Simulation summary

Crystal  System  Theory  Remark  Greatest recoil energy of any of the slab's H atoms [eV]
structurally rearranged amorphous Si₃N₄ surface bearing NH₂ and NH groups  one impact of a neutral 50 eV Ar atom, incident at 55° from the normal, on a line that passes 1.34 Å from H 2.4 Å below the top and 1.36 Å from N 3.0 Å below the top, slab at 0 K  r2SCAN molecular dynamics  one trajectory, not a mean; a learned potential made the glass  1.43